{"compound": "Li3VOF5", "space_group": "P1", "system": "neutral vacant Li site (site 1 of 3), 30-atom cell, chemical potentials of the pure elements", "method": "MS-B86bl", "remark": "doubtful: it includes the strain energy of another functional's geometry", "defect formation enthalpy ΔHf [eV]": 3.86}
{"compound": "KCr3O8", "space_group": "P-1", "system": "neutral vacant Cr site (4-fold site), 36-atom cell, chemical potentials of the pure elements", "method": "r2SCAN+rVV10", "defect formation enthalpy ΔHf [eV]": 9.33}
{"compound": "Ta4VMoC4", "space_group": "P-1", "system": "neutral Ta vacancy (site 1 of 2), 30-atom cell, from the pure elements", "method": "PET-OMat-S (machine-learned potential)", "defect formation enthalpy ΔHf [eV]": 3.55}
{"compound": "Sr2AgBi", "space_group": "Fm-3m", "system": "neutral H interstitial, 32-atom cell, from the pure elements", "method": "GGA-PBEsol", "defect formation enthalpy ΔHf [eV]": 0.35}
{"compound": "La2Au4Ga3Si", "space_group": "P-4m2", "system": "neutral Si-on-Ga antisite (4-fold site), 30-atom cell, chemical potentials of the pure elements", "method": "GGA-PBEsol", "defect formation enthalpy ΔHf [eV]": 0.11}
{"compound": "Ag3Cu2", "space_group": "R-3m", "system": "neutral Cu vacancy, 35-atom cell, Ag-rich", "method": "SevenNet-l3i5 (machine-learned potential)", "defect formation enthalpy ΔHf [eV]": 1.14}
{"compound": "AlB2-type hafnium diboride", "space_group": "P6/mmm", "system": "neutral B self-interstitial, hafnium-rich, 24 atoms/cell", "method": "SCAN", "remark": "doubtful: it includes the strain energy of another functional's geometry", "defect formation enthalpy ΔHf [eV]": 8.33}
{"compound": "BaCuAs", "space_group": "P6_3/mmc", "system": "neutral vacant Cu site, 24-atom cell, chemical potentials of the pure elements", "method": "GGA-PBEsol", "defect formation enthalpy ΔHf [eV]": 0.51}
{"compound": "Ca4In3", "space_group": "R-3", "system": "neutral vacant Ca site (next to 2 Ca and 6 In), indium-rich, 28 atoms/cell", "method": "HSE", "remark": "doubtful: it includes the strain energy of another functional's geometry", "defect formation enthalpy ΔHf [eV]": -0.31}
{"compound": "ordered Cd0.75Hg0.25Te", "space_group": "Pmm2", "system": "neutral vacant Te site (next to 2 Cd and 2 Hg), 32-atom cell, chemical potentials of the pure elements", "method": "HSE", "defect formation enthalpy ΔHf [eV]": 2.16}
{"compound": "Zr3Cr8Al", "space_group": "P3m1", "system": "neutral vacant Zr site (next to 12 Cr and 4 Zr), 36-atom cell, chemical potentials of the pure elements", "method": "HSE", "remark": "doubtful: it includes the strain energy of another functional's geometry", "defect formation enthalpy ΔHf [eV]": 4.54}
{"compound": "Sr4GeTeI2", "space_group": "P2/m", "system": "neutral Te-on-Sr antisite (next to 2 Ge, 3 I and 1 Te), 32-atom cell, chemical potentials of the pure elements", "method": "HSE", "remark": "doubtful: it includes the strain energy of another functional's geometry", "defect formation enthalpy ΔHf [eV]": 0.47}
{"compound": "MgLaPd2Ga", "space_group": "I-4m2", "system": "neutral Ga-on-La antisite, 25-atom cell, chemical potentials of the pure elements", "method": "SCAN+rVV10", "remark": "doubtful: it includes the strain energy of another functional's geometry", "defect formation enthalpy ΔHf [eV]": 2.57}
{"compound": "ordered Cs0.5K0.5InPb", "space_group": "P4mm", "system": "neutral Cs self-interstitial, 24-atom cell, chemical potentials of the pure elements", "method": "DFT-LDA", "remark": "doubtful: it includes the strain energy of another functional's geometry", "defect formation enthalpy ΔHf [eV]": 0.13}
{"compound": "MnRh2TeO8", "space_group": "P2/m", "system": "neutral Rh vacancy, 24-atom cell, from the pure elements", "method": "r²SCAN", "remark": "doubtful", "defect formation enthalpy ΔHf [eV]": 3.91}
{"compound": "IrRh4Al5", "space_group": "P4/mmm", "system": "neutral vacant Al site (site 2 of 3), 40-atom cell, chemical potentials of the pure elements", "method": "GGA-PBEsol", "defect formation enthalpy ΔHf [eV]": 2.49}
{"compound": "Mg2Sc3GaO8", "space_group": "Cm", "system": "neutral vacant Mg site (site 2 of 2), 28-atom cell, chemical potentials of the pure elements", "method": "GGA-PBEsol", "defect formation enthalpy ΔHf [eV]": 8.98}
{"compound": "ordered SnPtS3.5Te0.5", "space_group": "Cm", "system": "neutral Te-on-Sn antisite (next to 5 S and 1 Te), 24-atom cell, chemical potentials of the pure elements", "method": "MS2", "remark": "doubtful: it includes the strain energy of another functional's geometry", "defect formation enthalpy ΔHf [eV]": 1.96}
{"compound": "HfCoAl2", "space_group": "P4/mmm", "system": "neutral Co self-interstitial, 32-atom cell, chemical potentials of the pure elements", "method": "GGA-PBEsol", "defect formation enthalpy ΔHf [eV]": 2.35}
{"compound": "ordered Sn0.5Ge0.5Se0.125Te0.875", "space_group": "P1", "system": "neutral vacant Sn site (site 1 of 4), 32-atom cell, chemical potentials of the pure elements", "method": "DFT-LDA", "remark": "doubtful: it includes the strain energy of another functional's geometry", "defect formation enthalpy ΔHf [eV]": 1.31}
{"compound": "Ba3Ti2InO9", "space_group": "P-3m1", "system": "neutral vacant Ba site (site 1 of 2), 30-atom cell, chemical potentials of the pure elements", "method": "HSE", "remark": "doubtful: it includes the strain energy of another functional's geometry", "defect formation enthalpy ΔHf [eV]": 8.56}
{"compound": "LiLuS2", "space_group": "R-3m", "system": "neutral interstitial O, 28-atom cell, chemical potentials of the pure elements", "method": "GGA-PBEsol", "defect formation enthalpy ΔHf [eV]": -0.86}
{"compound": "Ti6Ir5", "space_group": "Cmmm", "system": "neutral vacant Ir site (site 1 of 3), iridium-rich, 33 atoms/cell", "method": "MACE-MPA-0 (machine-learned potential)", "defect formation enthalpy ΔHf [eV]": 2.28}
{"compound": "HfTa3C4", "space_group": "Cmmm", "system": "neutral Ta-on-Hf antisite, 32-atom cell, from the pure elements", "method": "SevenNet-0 (machine-learned potential)", "defect formation enthalpy ΔHf [eV]": 0.88}
{"compound": "TaPdNiTe3", "system": "neutral Pd-on-Ni antisite in a sheet, 36-atom cell, chemical potentials of the pure elements", "method": "PET-OMat-S (machine-learned potential)", "defect formation enthalpy ΔHf [eV]": 0.10}
{"compound": "Sr3Si5", "space_group": "P31m", "system": "neutral Si vacancy (8-fold site), 48-atom cell, Si-rich", "method": "r2SCAN+SOC", "defect formation enthalpy ΔHf [eV]": 0.73}
{"compound": "Ti3Ga", "space_group": "Pm-3n", "system": "neutral Ga-on-Ti antisite, gallium-rich, 32 atoms/cell", "method": "r²SCAN", "defect formation enthalpy ΔHf [eV]": -0.48}
{"compound": "HgC4N2H4Br2", "space_group": "C2/m", "system": "neutral vacant N site, 26-atom cell, chemical potentials of the pure elements", "method": "DFT-LDA", "remark": "doubtful: it includes the strain energy of another functional's geometry", "defect formation enthalpy ΔHf [eV]": 2.01}
{"compound": "Al4P3As", "space_group": "Pmm2", "system": "neutral As-on-P antisite (site 1 of 2), 32-atom cell, from the pure elements", "method": "SevenNet-l3i5 (machine-learned potential)", "defect formation enthalpy ΔHf [eV]": 0.28}
{"compound": "Mg5LaY2", "space_group": "I4/mmm", "system": "neutral interstitial B, 40-atom cell, chemical potentials of the pure elements", "method": "optB88-vdW", "remark": "doubtful: it includes the strain energy of another functional's geometry", "defect formation enthalpy ΔHf [eV]": 0.08}
{"compound": "ordered Cs2Cd0.5Zn0.5Pb", "space_group": "C2/m", "system": "neutral vacant Cd site, 32-atom cell, chemical potentials of the pure elements", "method": "MACE-MPA-0+D3(BJ) (machine-learned potential)", "defect formation enthalpy ΔHf [eV]": 0.50}
{"compound": "Hf3Rh2CuGaAl2", "space_group": "Cm", "system": "neutral vacant Hf site (site 2 of 2), 27-atom cell, chemical potentials of the pure elements", "method": "WC", "remark": "doubtful: it includes the strain energy of another functional's geometry", "defect formation enthalpy ΔHf [eV]": 3.43}